First-principles data

Crystal & Symmetry & System & Functional & Remark & Result \\
\hline
zincblende zinc monosulfide & F$\bar{4}$3m & Al$_\text{Zn}$–H$_\text{i}$ complex, charge 0, atom: Zn with 4 S at 2.34 to 2.38 Å, 2.3 Å from the defect & r2SCAN meta-GGA & - & Zn Bader charge q (ground state) 0.97 e; Zn Bader charge variation ΔQ with respect to the perfect lattice 0.03 e \\
wurtzite zinc monoxide & P6$_3$mc & Ag$_\text{Zn}$–Si$_\text{Zn}$ complex, charge state +1 & r2SCAN meta-GGA & - & QTAIM charge of a single Zn atom 3.6 Å away from the defect centre 1.28 e; QTAIM charge of a single O atom 3.7 Å away from the defect centre -1.22 e; Zn Bader charge (mean of 5 atoms, 4.3 Å from defect centre) 1.28 e; QTAIM charge of a single Zn atom 4.4 Å away from the defect centre 1.28 e; Zn Bader charge (mean of 2 atoms, 4.9 Å from defect centre) 1.28 e \\
Zn-for-Ta substitution in amorphous Ta$_4$N & - & unweighted average over sites & r2SCAN meta-GGA & a learned potential made the glass & Bader charge of Zn -0.37 e; V$_{Bader}$(Zn) 15.2 Å³; magnetic moment on Zn 0 Bohr magnetons; separation of the zinc atom from its closest neighbor 2.50 Å \\
OH-terminated amorphous InGaZnO$_4$ (6.9 OH nm⁻²) & - & surface Zn atom (bonded to 4 O; 2.6 Å below the adsorbate-free surface's top heavy atom) beside the adsorbed product of the step O-GaEt2* + H2O → O-GaEt(OH)* + C2H6 (earlier: GaEt3 binds at O-H and loses Et as C2H6), at a coverage of 0.86/nm² & r2SCAN on r2SCAN+rVV10 geometries & one small patch, and a learned potential made the glass; the surface is metastable, as it has a lower form; the product may have lower forms & ground-state q$_{Bader}$(Zn) 1.29 e; final-state Bader charge of Zn, including the core-hole charge 1.89 e \\
zinc-blende ZnSe & F-43m & vacancy of Se next to interstitial H, charge -1 & r2SCAN meta-GGA & the vacancy's electrons may be shared out unevenly & Zn Bader charge (mean of 2 atoms, 1.9 Å from defect centre) 0.81 e; Zn Bader charge (mean of 2 atoms, 2.5 Å from defect centre) 0.46 e; Se Bader charge (mean of 4 atoms, 3.6 Å from defect centre) -0.80 e; Se Bader charge (mean of 4 atoms, 3.8 Å from defect centre) -0.81 e; Zn Bader charge (mean of 2 atoms, 4.2 Å from defect centre) 0.79 e; Se Bader charge (mean of 4 atoms, 4.5 Å from defect centre) -0.81 e \\
IrO2 & P42/mnm & Zn on Ir's site & r2SCAN meta-GGA & - & Bader charge on Zn 1.45 e; magnetic moment on the Zn atom 0 Bohr magnetons; relaxation volume ΔV$_{rel}$ -0.1 Å³; d$_{min}$(Zn-O) 2.01 Å \\
molybdenum monocarbide (MoC) & P$\bar{6}$m2 & Zn$_\text{i}$ migration & r2SCAN meta-GGA & - & QTAIM charge of Zn in the ground-state configuration 0.18 e; magnetic moment of Zn in the lowest-energy state 0 Bohr magnetons; relaxation volume in the lowest-energy state 14.9 Å³; nearest zinc-carbon separation in the lowest-energy state 1.86 Å; nearest zinc-molybdenum separation in the lowest-energy state 2.34 Å \\
elemental ruthenium (Ru) & P6$_3$/mmc & cleavage fracture on a (0001) plane decorated with Zn_Ru substitutional defects, Zn coverage 3.95 atoms nm⁻² or 1 per 4 primitive 1×1 cells, no net cell charge, cleavage through a 2.13 Å interlayer gap, Zn on the relaxed free surface after separation & r2SCAN meta-GGA & r2SCAN probably overstates the clean faces' magnetism & Bader charge on Zn 0.26 e; d$_{min}$(Zn-Ru) 2.716 Å; height of zinc relative to the outermost substrate atom 0.25 Å \\
an extra Zn atom in amorphous Ru50Ta50 & - & relaxed from the largest voids, mean over sites & r2SCAN meta-GGA & a learned potential made the glass & Bader partial charge of zinc at the transition state of the lowest-activation-energy hop -0.22 e; Bader volume of Zn at the saddle point of the lowest-barrier hop 13.6 Å³; magnetic moment of Zn at the saddle point of the lowest-barrier hop 0 Bohr magnetons; distance from Zn to its nearest atom at the easiest hop's saddle 2.43 Å \\